First-principles data

Formula	Space group	Case	Functional	Result
RhInGa$_2$	Cmcm	-	r²SCAN	nearest neighbours (Rh–Ga) 2.59 Å; nearest neighbours (Rh–In) 2.64 Å
Rb$_2$TeI$_4$Br$_2$	C2/m	-	r²SCAN+rVV10	formation energy -0.98 eV per atom
La2MgN	R3m	-	r²SCAN+rVV10	interband ε2 (3 eV) 3.9; interband ε2 (5 eV) 5.7
CuTaS$_3$	P2$_1$/m	-	r²SCAN+rVV10	mean Bader basin volume (Cu) 12.7 Å³; mean Bader basin volume (Ta) 12.2 Å³; mean Bader basin volume (S) 25.1 Å³
BiMnO3	C2/c	-	r²SCAN+U	electrons per atom (filled shells, O 2p) 5.0; band centre from the valence band top (filled shells, O 2p) -3.86 eV
Mg$_4$Ir$_2$SnGe	P$\bar{6}$m2	119Sn Mössbauer effect	r²SCAN	isomer shift against CaSnO3 or SnO2 (Sn) 1.60 mm/s; quadrupole splitting (Sn) -2.55 mm/s; field gradient Vzz (Sn) 30.8 ×10²¹ V/m²; field gradient's asymmetry (Sn) 0.00
Rh$_3$SiB	P2$_1$/m	-	r²SCAN	states at the Fermi level 0.51 per eV per atom
VFePt$_2$	P4/mmm	-	r²SCAN	unscreened plasma energy of free electrons 4.79 eV; least unscreened plasma energy over polarisations 2.67 eV; plasmonic quality −ε1/ε2 at 633 nm 0.01; sunlight absorbed by an opaque piece 36 %; daylight through a 10 nm film 13 %; width of hyperbolic range 0.00 eV
YAg5Te4	Immm	-	r²SCAN+rVV10	volume 27.3 Å³ per atom
UCm2N4	Pbam	-	r²SCAN	hole mass (along b) 1.4 m_e; hole mass (along a) 1.5 m_e; hole mass (along c) 2.2 m_e
Cr4SnS8	F-43m	-	r²SCAN shifted to the HSE06 gap	direct absorption at 589 nm 15 per μm; efficiency of an ideal solar cell 0.5 μm thick by direct absorption 25.7 %
ordered Rb₀.₅K₁.₅AgBi	Pm, monoclinic	-	HSE06	calculated band gap 1.35 eV
F6 Fr1 Po1	R-3m	-	r²SCAN	electrons per atom (filled shells, Po 6p) 1.2; band centre from the valence band top (filled shells, Po 6p) -5.32 eV; electrons per atom (filled shells, F 2p) 5.6; band centre from the valence band top (filled shells, F 2p) -3.06 eV
NiAu$_6$	C2/m	-	r²SCAN	states at the Fermi level 0.45 per eV per atom
Sc$_2$TaIr$_5$B$_2$	P4/mbm	-	r²SCAN	formation energy -0.88 eV per atom
Sc6Au5Sn	Immm	-	r²SCAN	states at the Fermi level per eV per atom of its element (Sc 3d) 0.89; states at the Fermi level per eV per atom of its element (Au 5d) 0.095; states at the Fermi level per eV per atom of its element (Sn 5s) 0.026; states at the Fermi level per eV per atom of its element (Sn 5p) 0.25
Hf$_4$C$_2$SbAs	P$\bar{6}$m2	-	r²SCAN	unscreened plasma energy of free electrons 3.81 eV; least unscreened plasma energy over polarisations 2.02 eV; lowest plasmon 19.91 eV; plasmonic quality −ε1/ε2 at 633 nm 0.13; sunlight absorbed by an opaque piece 45 %; daylight through a 10 nm film 33 %
Pd$_2$CuIn	Pmmn	-	r²SCAN	unscreened plasma energy of free electrons 7.05 eV; least unscreened plasma energy over polarisations 5.80 eV; plasmonic quality −ε1/ε2 at 633 nm 0.55; sunlight absorbed by an opaque piece 31 %; daylight through a 10 nm film 35 %; width of hyperbolic range 0.00 eV
TiNbMn$_2$	P4/mmm	-	r²SCAN	electrons per atom (filled shells, Ti 3d) 2.9; band centre from the Fermi level (filled shells, Ti 3d) -1.75 eV; electrons per atom (filled shells, Nb 4d) 4.4; band centre from the Fermi level (filled shells, Nb 4d) -2.51 eV; electrons per atom (filled shells, Mn 3d) 6.0; band centre from the Fermi level (filled shells, Mn 3d) -1.61 eV
Co$_2$ZnIn	Pmmm	-	r²SCAN	electrons per atom (filled shells, Co 3d) 7.9; band centre from the Fermi level (filled shells, Co 3d) -2.39 eV; electrons per atom (filled shells, Zn 3d) 10; band centre from the Fermi level (filled shells, Zn 3d) -7.55 eV; electrons per atom (filled shells, In 5s) 1.2; band centre from the Fermi level (filled shells, In 5s) -6.92 eV
CdZnSeS	P3m1	-	r²SCAN	gap slope with pressure 25.4 meV/GPa; calculated gap slope with log volume -1.51 eV; calculated least direct gap slope with log volume -1.51 eV; hydrostatic bulk modulus 59.3 GPa
NbMnIrGa	F$\bar{4}$3m	-	r²SCAN	absorption of a small sphere in water (400 to 700 nm) 9.5 μm²/μm³; absorption of a small sphere in water (700 to 1350 nm) 4.9 μm²/μm³
Y$_2$CoRhO$_6$	P2$_1$/c	-	r²SCAN+U	bulk over shear modulus 2.31; longitudinal sound speed 7.13 km/s; transverse sound speed 3.74 km/s; mean sound speed 4.18 km/s; Debye temperature 563 K; minimum lattice thermal conductivity 1.7 W/(m K)
RbNaTe	P4/nmm	-	r²SCAN+rVV10 shifted to the HSE06 gap	onset of direct absorption at 1 per μm 2.89 eV; calculated onset above band gap 0.07 eV; onset of direct absorption at 10 per μm 3.86 eV; direct absorption at 589 nm 0.00 per μm; efficiency of an ideal solar cell 0.5 μm thick by direct absorption 5.6 %